When Pt₃In(100) surface (space group I4/mmm) (slab thickness = 6.1 Å) is calculated with HSE06, the calculated band gap is 0.00 eV. When bulk Pt3In (Cu3Au type, Pm-3m) is measured, the band gap is 0 eV (a metal, no gap).
We ran PBEsol on the (110) surface of Pd4Cu (space group I4/mmm) (3.9 Å film) and found that its calculated band gap is 0.00 eV.
We ran mBEEF on InCu2Ga (space group P4/mmm) and found that its calculated band gap is 0.00 eV.
When SrAg₄Ge₂ (space group Cmmm) is calculated with HSE06, the calculated band gap is 0.00 eV.
When ordered Mg₀.₅Cd₀.₂₅Zn₀.₂₅O(100) surface (space group I-42m) (slab thickness = 4.7 Å) is calculated with HSE06, the calculated band gap is 0.96 eV.
We ran BEEF-vdW on Li₂NbO₃(010) surface (space group C2/m) (slab thickness = 13.2 Å) and found that its calculated band gap is 0.76 eV.
When Fr₄HfTe₄(110) surface (space group I-42m) (slab thickness = 5.5 Å) is calculated with HSE06, the calculated band gap is 2.27 eV.
We ran HSE06 on Zn₂ZrF₈(001) surface (space group C2/m) (slab thickness = 8.5 Å) and found that its calculated band gap is 7.17 eV.